Calculated properties

PBE run on Ba2YCu5S6 (space group C2/m), -0.75% biaxial strain in the (100) plane finished: cell length a = 13.97 Å, cell length b = 4.020 Å, length of lattice vector c = 10.18 Å, calculated density = 5.078 g/cm3, mean nearest-neighbour distance = 2.447 Å, minimum first-shell coordination distance d_min of Y = 2.722 Å
r2SCAN run on CdS (space group P3m1, trigonal), -1.5% equibiaxial strain in (0001) finished: directional harmonic mean hole mass ⟨1/m_h*⟩⁻¹ = 0.389 mₑ, strain-induced change in total energy = 3.904 meV atom⁻¹, mean in-plane stress (negative in compression) = -1.491 GPa; vs lab value: unstrained CdS (wurtzite, zincblende): hole mass = 0.8 m_e (300 K)
optB86b-vdW run on NiCrS2Br2, two-dimensional (2D) nanosheet finished: density of electronic states g(E) within roughly 0.2 eV on either side of the Fermi level = 0.438 states/eV per atom, maximum site-projected spin moment = 2.783 Bohr magnetons
r2SCAN run on TaVSe5 (space group Pm, monoclinic) (remark: doubtful: it includes the strain energy of another functional's geometry) finished: E_form = -0.40 eV atom⁻¹
PBEsol run on KBiNb2O6 (space group P4/mmm) finished: E_form = -2.12 eV atom⁻¹
PBE run on ordered PbS0.6Te0.4 (space group R-3m, rhombohedral), +0.8% equibiaxial strain in (0001) finished: calculated direct band gap = 0.637 eV
HSEsol run on ordered PbZr0.5Ti0.5O3 (space group Pmm2, orthorhombic) finished: calculated direct band gap = 3.566 eV
LAK run on ordered SrHf0.5Zr0.5O3 (space group P4/mbm, tetragonal) finished: calculated VBM–CBM gap = 4.51 eV
PET-OMat-S (machine-learned potential) run on Co5Ni3SiGe3 (space group P3m1, trigonal), under an applied pressure of 8 GPa finished: average volume per atom = 11.0 Å^3/atom
PET-OMat-S (machine-learned potential) run on CoCuAl2 (space group P4/mmm, tetragonal), under an applied pressure of 7.5 GPa finished: average volume per atom = 11.9 Å^3/atom
PBEsol run on GeSiCSn (space group Pmn21, orthorhombic), +2% uniaxial strain parallel to [001] finished: strain-induced change in total energy = 2.641 meV atom⁻¹, applied uniaxial stress (σ > 0 for tension) = 2.418 GPa
HSE03 run on ordered In0.4Al0.6As (space group R3m, rhombohedral) finished: calculated VBM–CBM gap = 1.15 eV
WC run on La2Ti2O7 (space group Cmc21, orthorhombic), -3.6% uniaxial strain parallel to [010] finished: calculated direct band gap = 2.815 eV; vs lab value: unstrained La2Ti2O7 (monoclinic perovskite, P21): band gap = 3.8 eV
PBEsol run on Ni3Al4 (space group C2/m, monoclinic) finished: density of electronic states g(E) within roughly 0.2 eV on either side of the Fermi level = 0.492 states/eV per atom
PBE+D3(BJ) run on ordered Hg3P0.5As0.5 (space group P-6m2, hexagonal), under an applied pressure of 0.5 GPa finished: cell length a = 5.977 Å, length of lattice vector c = 5.698 Å, calculated density = 12.34 g/cm3, mean nearest-neighbour distance = 2.968 Å, minimum first-shell coordination distance d_min of As = 2.988 Å, distance from As to its farthest first-shell neighbor = 3.325 Å
PBEsol+D3(BJ) run on ordered Mg0.5Zn0.5Se (space group P3m1, trigonal), -1.6% equibiaxial strain in (0001) finished: average volume per atom = 23.7 Å^3/atom